r2SCAN meta-GGA predicts that a (0001)-oriented Cu₃Si surface (space group P6₃/mmc, hexagonal) (6.1 Å thick film) has an average nearest-neighbor distance of 2.536 Å, a distance between the top and bottom atomic planes of the slab of 4.211 Å and a smallest interatomic separation of 2.531 Å. r2SCAN+D3(BJ) gives Mg₂Cd₂Zn₄AsTe₇ (space group Cm, monoclinic) (intermediate defect pair) (remark: doubtful: it includes the strain energy of another functional's geometry) a defect pairing energy (negative when pairing is favourable) of -0.010 eV. HSE06 hybrid DFT gives a (001)-oriented low-temperature orthorhombic NaCN surface (space group Pmmn, orthorhombic) (14.6 Å thick film) a VBM depth below vacuum of 8.1 eV. HSE06 hybrid DFT gives Co₂NiAu₆Ga₆ (space group R3, rhombohedral) a D(E) averaged from about 0.4 eV below to about 0.4 eV above E_F of 0.413 states/eV per atom. SevenNet-0 (machine-learned potential) gives Sc at the Sb position (ScSb) in famatinite-type Cu₃SbSe₄ (1/4 substitution) a substitution energy of -2.8 eV. MS-PBEl predicts that neutral antisite Fe on the Co sublattice (FeCo) in TiFeCoGa (space group F4̄3m, cubic) (32-atom cell, μ_i = μ_i(pure element)) (remark: doubtful: it includes the strain energy of another functional's geometry) has an E_f of 0.5 eV. DFT (PBEsol) gives a neutral Sc vacancy (6-fold site) in Sc3Al3N2O6 (space group C2/m) (28-atom cell) (remark: doubtful: the moment doesn't fit the electron count, so bands are partly filled on this k-mesh) a calculated largest eigenvalue gap in the neighborhood of the Fermi level of 1.946 eV and a calculated E_gap (HOMO-LUMO) of 0.000 eV. HSE06 hybrid DFT gives a (001)-oriented Au₂Cu surface (space group I4/mmm, tetragonal) (11.4 Å thick film) (remark: doubtful: it includes the strain energy of another functional's geometry) a γ_surf of 0.8 J/m2. r2SCAN meta-GGA predicts that a (010)-oriented Y₂ScAu surface (space group Imm2, orthorhombic) (5.1 Å thick film) has an average nearest-neighbor distance of 2.874 Å, a distance between the top and bottom atomic planes of the slab of 2.905 Å and a smallest interatomic separation of 2.808 Å. r2SCAN meta-GGA predicts that a (110)-oriented Fe₅CoNi₄ surface (space group P4/mmm, tetragonal) (7.0 Å thick film) has a D(E) averaged from about 0.2 eV below to about 0.2 eV above E_F of 0.895 states/eV per atom, a spin polarisation of the electronic states near the Fermi level of -62.23 % and a largest atomic spin magnetic moment of 3.230 μB. r2SCAN meta-GGA gives Rb at the Cs position (RbCs) in Cs₂NaWF₆ (space group Fm3̄m, cubic) (1/6 substitution) a substitution energy of 0.0 eV. DFT (PBEsol) gives the (11-20) surface of FeCo4Ni (space group P3m1) (4.9 Å film) a D(E) averaged from about 0.2 eV below to about 0.2 eV above E_F of 1.233 states/eV per atom, a spin polarisation of the electronic states near the Fermi level of -70.19 % and a largest atomic spin magnetic moment of 2.901 μB.